Simulation summary

Formula	Space group	System	Functional	Remark	Result
O transfer from adsorbed cyclo[CH(O)CH$_2$CH$_2$CHCHCH$_2$CH$_2$CH] to the Ir(100) surface to form adsorbed cod	-	cod: 1,5-cyclooctadiene	harmonic transition-state theory on rev-vdW-DF2	this method missed its lab check on barriers	log10(k$_1$/s⁻¹), forward step, T = 200 °C 5.9; log10(k$_1$/s⁻¹), forward step, T = 300 °C 7.2; log10(k$_1$/s⁻¹), forward step, T = 400 °C 8.2; log10 of the reverse reaction rate per site in s⁻¹ at unit coverages and 300 °C 1.8
bare W(110) slab	-	one impact of a neutral 50 eV Ar atom, incident at 75° from the normal, on a line that passes 1.79 Å from W at the top and 1.24 Å from W at the top, slab at 0 K, depths below the host's highest atom, negative above it	r2SCAN molecular dynamics	one trajectory, not a mean	projectile d$_{NN}$ (t = 0.8 fs) 4.35 Å; projectile d$_{NN}$ (t = 5 fs) 4.25 Å; projectile d$_{NN}$ (t = 9.2 fs) 4.25 Å; projectile d$_{NN}$ (t = 13.4 fs) 3.96 Å; projectile d$_{NN}$ (t = 17.6 fs) 3.66 Å; projectile d$_{NN}$ (t = 21.8 fs) 3.46 Å
beta-Ga2O3	C2/m	C on O's site next to interstitial Li, charge +1, on the O site with 3 Ga at 1.84 to 1.94 Å	r2SCAN	such values missed their lab check	initial-state O 1s core-level shift (CLS) in binding energy vs. pristine bulk, mean over 2 atoms 2.2 Å from the defect centre 0.53 eV; initial-state O 1s core-level shift (CLS) in binding energy vs. pristine bulk, mean over 2 atoms 2.4 Å from the defect centre 0.26 eV; O 1s XPS binding energy shift from the pristine host (initial-state approximation, one atom 2.6 Å away from the defect center) 2.42 eV; O 1s XPS binding energy shift from the pristine host (initial-state approximation, one atom 2.9 Å away from the defect center) 0.52 eV; O 1s XPS binding energy shift from the pristine host (initial-state approximation, one atom 3.9 Å away from the defect center) 0.39 eV; O 1s XPS binding energy shift from the pristine host (initial-state approximation, one atom 4.0 Å away from the defect center) -0.06 eV
β-Si$_3$N$_4$(0001) with NH$_2$ at 6.0 × 10¹⁴ cm⁻² and NH at 6.0 × 10¹⁴ cm⁻²	-	reaction N-H* + SiHMe3 → N-SiMe3* + H2 (first ligand exchange), 1.50 nm² cell	rev-vdW-DF2//r2SCAN+rVV10	r2SCAN+rVV10 missed its lab check on barriers	activation energy from the adsorbed state 1.79 eV; ΔE‡ relative to separated reactants 1.45 eV; back-reaction barrier from the surface-bound products 2.21 eV; effective barrier with desorption included (largest climb from any state to a later one along the reaction path) 1.79 eV
amorphous In-Ga mixed oxide with a molar In-to-Ga ratio of 1:5	-	O atom (bonded to 3 Ga; 3.37 Å from the defect) at interstitial H (charge +1; as a hydroxyl; nearest metals Ga at 2.4 Å, Ga at 2.5 Å, Ga at 2.6 Å, Ga at 3.0 Å and Ga at 3.4 Å)	LAK on r2SCAN geometries	such values missed their lab check; a learned potential made the glass	nuclear quadrupole coupling constant C_Q of ¹⁷O 4.16 MHz
molybdenum monocarbide	P$\bar{6}$m2, hexagonal	Sn$_{\mathrm{Mo}}$	optB86b-vdW on r2SCAN geometries	not checked against measurements	dissolution energy of Sn with elemental bulk Sn and Mo as reference states 5.35 eV
zinc-blende gallium arsenide	F$\bar{4}$3m, cubic	V$_{\mathrm{As}}$-Ga$_{\mathrm{As}}$ associate, charge 0, spin 1/2, about C1 symmetry, nucleus: As with 4 Ga at 2.45 to 2.47 Å, 4.21 Å from the atom with the most spin	r2SCAN on HSE06 geometries	the sign means little, as η is near 1	⁷⁵As nuclear quadrupole coupling constant 14.9 MHz
gaseous CCl2Br	-	name: bromodichloromethyl radical	binary-encounter-Bethe (BEB) theory on G0W0 levels//ωB97X-D3(BJ)	this method missed its lab check	peak total electron-impact ionisation cross-section 12.7 Å²
Mo$_3$Al	Pm$\bar{3}$n, cubic	Ti$_{\mathrm{Al}}$, rich limits set by the pure elements or spontaneous vacancies, ignoring other compounds	optB86b-vdW on r2SCAN geometries	not checked against measurements	Ti impurity formation energy in the Mo-rich limit, referenced to bulk Ti -0.14 eV; Ti impurity formation energy in the Al-rich limit, referenced to bulk Ti 0.78 eV
Ge–N bond breaking by HF(aq) aided by H$_3$O⁺(aq) at an oxidized germanium nitride surface (cluster model: GeF$_3$-NH$_2$)	-	3 further explicit waters, etchant at 1 mol/L, its parts already together, associative path	ωB97M-V/SMD//B3LYP-D4	this method missed its lab check; in ωB97M-V/SMD it lies below a neighboring minimum, so is no barrier from that side	G$_{rel}$ of the 2nd TS (H transfer, 25 °C, reference: reactants at infinite separation) -11.8 kJ mol⁻¹
Hf$_{0.5}$Zr$_{0.5}$O$_2$ in the polar orthorhombic Pca2_1 phase	-	(101) film at 0% biaxial strain, one quasi-random Hf16Zr16O64 cell, uniform polarization reversal through the tetragonal structure	LDA	not checked against measurements	transition-state energy for polarization switching, relative to the initial polar state 58.2 meV per formula unit; P$_s$ along c (ΔP/2) 56.7 μC cm⁻²
O-site vacancy in 2:1 In:Zn amorphous oxide (cation atomic ratio)	-	-	HSE06 (relaxed in HSE06)	a learned potential made the glass; not checked against measurements; the RPA puts such levels lower in energy; some of its traps are shallow in r2SCAN, and may ionise in a larger cell; leaves out sites that trap nothing; at some sites another trap is over 1 eV lower	SD of the (+2/0) CTL over sites 0.29 eV; standard deviation over sites of the transition level ε(+2/0), including any exothermic hop at each charge 0.28 eV
the gas-phase oxidative addition CoCl2 + H2O → CoH(OH)Cl2	-	-	PW6B95-D3(BJ) on a saddle from the learned potential OrbMol-v2	not checked against measurements; DFT didn't confirm this saddle	transition-state electronic energy relative to the separated reactants (quartet path) 239.0 kJ/mol
the reaction Hf(MeCp)2N* + H* → Hf(MeCp)N* + MeCpH* on Hf/N-terminated HfN(100)	-	MeCpH: 1-methylcyclopentadiene	harmonic transition-state theory on optB88-vdW//rev-vdW-DF2	the same calculation in rev-vdW-DF2 missed its lab check on barriers; an adsorbate's ring lies on the surface, and has nearly left its metal; the saddle is only one stage's, and another may be higher; the barrier may be far too high, as the path may not begin at the reactant's lowest pose; DFT didn't follow the whole path	log₁₀(k$_1$/s⁻¹), forward step, per site with θ = 1 for each adsorbed reactant, T = 200 °C -7.8; log₁₀(k$_1$/s⁻¹), forward step, per site with θ = 1 for each adsorbed reactant, T = 300 °C -4.2; log₁₀(k$_1$/s⁻¹), forward step, per site with θ = 1 for each adsorbed reactant, T = 400 °C -1.7
tetragonal P42/nmc ZrO$_2$ co-doped with Sc on 6.25% of cation sites and H on 3.12% of anion sites	-	stress-free, one quasi-random Zr30Sc2O62H2 cell	HSE06	not checked against measurements	one third of the trace of the optical dielectric tensor 4.73
α-quartz silica	-	Sn$_{\mathrm{Si}}$-Al$_{\mathrm{Si}}$ associate, net spin 0 μB at charge -1 and 1 μB at charge -2	HISS	the same atoms are lower as another defect; the pair isn't bound at some charges; this method missed its lab check	double acceptor level (-1/-2) above E$_v$ 8.23 eV; double acceptor level (-1/-2) below E$_c$ 0.75 eV
NF$_3$ on hydroxylated monoclinic HfO$_2$(001) with 7.6 bridging OH per nm²	-	coverage 0.95 per nm², reacted: split into NO (with O from the surface, on O) and 3 × F (on Hf), 3 F-N bonds opened	HSE06-D3//r2SCAN+rVV10	not checked against measurements; other products may be lower	reactive adsorption energy from the gas (negative if exothermic) -5.44 eV
4H-silicon carbide	P6$_3$mc, hexagonal	V$_{\mathrm{C}}$-P$_{\mathrm{C}}$ associate, on the hexagonal site of C and the quasi-cubic site of C, net spin 1 μB at charge +2 and 0 μB at charge +1, in a metastable form at charge +2	HSE06	-	mass-weighted lattice relaxation ΔQ between the +2 and +1 charge states 1.71 amu^½ Å; maximum atomic displacement between charge states +2 and +1 0.18 Å
polar-oriented GaN with SiO$_2$ overlayers	-	Si atom (bonded to 3 O at 1.60 to 1.97 Å and 1 Si at 2.39 Å; 0.9 Å from the defect's centre; 2.0 Å into the amorphous SiO2 from the interface at the N face (000-1) of GaN) at an O vacancy (charge 0; 2.7 Å into the amorphous SiO2 from the interface at the N face (000-1) of GaN) in a stack	HSE06	one small model of the interface	ground-state intrinsic atomic orbital (IAO) charge on the silicon atom 1.34 e
elementary step RhCl3* → RhCl2* + Cl* on RhAl(110) (Al/Rh termination) precovered with 5.9 Cl nm⁻²	-	lateral cell area: 1.01 nm²	r2SCAN+rVV10//rev-vdW-DF2	the same calculation in rev-vdW-DF2 missed its lab check on clean surfaces' barriers; the saddle has no imaginary mode on a rigid slab	TS energy shift, covered minus clean surface, gas-referenced 1.57 eV
amorphous In-Ga oxide (In:Ga = 1:2)	-	O atom (bonded to 1 In and 2 Ga; 3.92 Å from the defect) at an O vacancy holding two H (charge 0; as two H on metals; the missing O was bonded to 2 In and 1 Ga; nearest metals Ga at 1.9 Å, Ga at 2.7 Å, In at 2.9 Å, Ga at 3.2 Å and In at 3.3 Å)	r2SCAN	such values missed their lab check; a learned potential made the glass; the sign means little, as η is near 1	nuclear quadrupole coupling constant C_Q of ¹⁷O 2.67 MHz; asymmetry parameter η of the electric field gradient tensor 0.92
reaction Ni(EtCp)2(g) + 39/5 H2(g) → Ni(s) + 28/5 C2H4(g) + 14/5 CH4(g)	-	-	ωB97M(2) with measured sublimation enthalpies	the same calculation in ωB97M-V missed its lab check	ΔH_298K for the reaction -0.57 eV
wurtzite aluminum nitride	P6$_3$mc, hexagonal	Li$_{\mathrm{Al}}$-Ca$_{\mathrm{Al}}$ associate, charge -2, spin 1/2, about Cs symmetry	HSE06	-	total aluminum spin population 0.00 electrons; total calcium spin population 0.04 electrons; total lithium spin population 0.00 electrons; total nitrogen spin population 0.95 electrons
interstitial H near the interface of SiO2 on Si(001)	-	1.2 Å into the Si from interface 1, bonded to 2 Si at charge +1, bonded to 1 Si at charge -1	r2SCAN	one site in one model; the same calculation in HSE06 missed its lab check	U_eff (q = 0) -0.08 eV
the reaction Si3H8* + Cl* → SiH3SiH2SiH2* + HCl* on Si-terminated tetragonal MoSi2(112) precovered with 8.1 Cl per nm²	-	1.24 nm² cell	r2SCAN+rVV10//rev-vdW-DF2	the same calculation in rev-vdW-DF2 missed its lab check on clean surfaces' barriers; the surface itself rearranges; the layer has a lower arrangement that the search missed; the barrier may be too high, as the path starts above the reactants' lowest state; the layer rearranges into a higher form than its reference, and a lower one may exist; may include a further rebuilding of the surface	activation barrier with respect to the separately adsorbed reactants 2.05 eV
crystalline GaAlAs$_2$ (P-4m2) with 3.4×10²⁰ cm⁻³ of Mg impurities at 3.12% Ga-site occupancy	-	ordered alloy, periodic array of neutral dopants, at the undoped r2SCAN lattice, no spin-orbit coupling	TASK on r2SCAN geometries	not checked against measurements	root-mean-square matrix element for hole scattering by dopants, multiplied by the cell volume, at wavevector transfer 0.48 Å⁻¹ and 0.17 eV from the band edge 35 eV Å³
monoclinic ZrO2	P21/c	Si on Zr's site next to a vacancy of O, charge +2, at a 4-fold site of O and a 3-fold site of O, C1 symmetry, local vibrational mode: the 2nd highest of 2	r2SCAN	its lab check passed, but had no case like this; may lie within the host's longitudinal optical band	harmonic wavenumber ν̃ 832 cm⁻¹; harmonic frequency with the defect's ²⁸Si replaced by ³⁰Si 824 cm⁻¹; harmonic wavenumber after ¹⁶O → ¹⁸O isotopic substitution of one oxygen atom 1.67 Å from the defect's silicon 817 cm⁻¹
shorted metal-ferroelectric-metal structure of Pca2_1 Hf$_{0.5}$Zr$_{0.5}$O$_2$(001) with Mo(110) as top and bottom electrodes	-	8 cation planes thick, ordered alloy, bcc Mo strained to fit the film, abrupt single-domain model, polarization counted from cubic fluorite, with Ru in place of the metal of the electrode's first plane at its top interface, at the top electrode	LDA on r2SCAN+rVV10 geometries	the same calculation in r2SCAN+rVV10 missed its lab check; an electrode reconstructed; includes any change in the interface's bonding	switching-induced shift of the electron injection barrier (P away from minus toward the electrode) -0.66 eV
hydroxyl-covered wurtzite-type ZnO(0001) bearing 5.6 bridge-bonded OH groups per square nanometer	-	In atom (in C4H10In; bonded to 2 C, and to 2 O of the surface) of the adsorbed product of the step O-H* + InEt3 → O-InEt2* + C2H6, coverage 0.92 per nm²	r2SCAN on r2SCAN+rVV10 geometries	the slab has an unscreened polarization field; the product may have lower forms	Q$_{Bader}$ of In (ground state) 1.41 e; q$_{Bader}$(In) with the core hole (hole charge included) 1.78 e; gain in QTAIM electron population of the adsorbate due to the core hole (exaggerates the charge transfer) 0.26
regular bond between two silicon atoms near the Si(001)/Si$_4$O$_5$N$_2$ interface	-	0.1 Å into the amorphous Si4O5N2 from interface 2	r2SCAN	one site in one model; shallow levels aren't counted; a lower state of another sort isn't counted	defect charge stable across the Si bandgap 0.00 e
the gas-phase silylation WBr5 + SiH2Cl2 → W(SiHCl2)Br4 + HBr	-	-	transition-state theory with Eckart tunneling on ωB97M-V//ωB97X-D3(BJ)	not checked against measurements; strong spin-orbit coupling is left out	common logarithm of the high-pressure limiting rate coefficient in cm³ molecule⁻¹ s⁻¹ at 100 °C -30.5; common logarithm of the high-pressure limiting rate coefficient in cm³ molecule⁻¹ s⁻¹ at 200 °C -27.3; common logarithm of the high-pressure limiting rate coefficient in cm³ molecule⁻¹ s⁻¹ at 300 °C -25.1; common logarithm of the high-pressure limiting rate coefficient in cm³ molecule⁻¹ s⁻¹ at 400 °C -23.5
the reaction Al(CH3)(Cp)* → Al(CH3)* + (Cp)* on Al-terminated NiAl(100)	-	-	optB88-vdW//rev-vdW-DF2	this method puts whole depositions too far uphill; an adsorbate's ring lies on the surface, and has nearly left its metal	Δ$_r$E for separately adsorbed species -1.08 eV